{"formula": "TiRu2Ni", "sg": "P4/mmm", "xc": "r2SCAN", "formation enthalpy [eV per atom]": -0.31}
{"formula": "Ga₂InPt₂Sc", "sg": "P-3m1", "case": "P = 7.5 GPa", "xc": "MACE-MPA-0 (machine-learned potential)", "V/N [Å3/atom]": 16.5}
{"formula": "Ge₃MoRu₄", "sg": "I4/mmm", "xc": "PET-OMat-S (machine-learned potential)", "V/N [Å3/atom]": 14.3}
{"formula": "HfPdSb", "sg": "P-62m", "xc": "HSEsol", "theoretical VBM–CBM gap [eV]": 0.00}
{"formula": "SbI3Cl8", "sg": "P-1", "xc": "MS2", "theoretical direct gap E_g,dir [eV]": 1.644}
{"formula": "wurtzite-kesterite Ag₂S₄SiZn", "xc": "r2SCANh", "theoretical VBM–CBM gap [eV]": 2.92, "observed": "band gap = 3.28 eV (monoclinic, direct)"}
{"formula": "SrMg2Ir4Si4", "sg": "I-42m", "case": "at 5 GPa", "xc": "r2SCAN", "ΔV/V_0 [%]": -3.097}
{"formula": "AcAs₂Li₃", "sg": "P-3m1", "xc": "SevenNet-l3i5 (machine-learned potential)", "lowest optical phonon frequency at Γ (imaginary shown as negative) [cm⁻¹]": 82.07}
{"formula": "CN₅NbTaW₄", "sg": "Pm", "xc": "HSE06", "formation enthalpy [eV per atom]": -0.51}
{"formula": "Ba3In2O6", "sg": "I4/mmm", "xc": "HSE06", "theoretical direct gap E_g,dir [eV]": 2.818, "optical transition energy (median) [eV]": 9.222}
{"formula": "AlAs₃In₂", "sg": "Cmcm", "xc": "HLE17", "R at 589 nm [%]": 51.56, "refractive index at 589 nm": 4.716, "optical extinction coefficient at a wavelength of 589 nm": 2.504, "refractive index at 193 nm": 1.264, "optical extinction coefficient at a wavelength of 193 nm": 1.867}
{"formula": "MoNi₇", "sg": "Fm-3m", "case": "(001) plane strained biaxially by -1.5%", "xc": "EAM (force field)", "V/N [Å3/atom]": 11.3}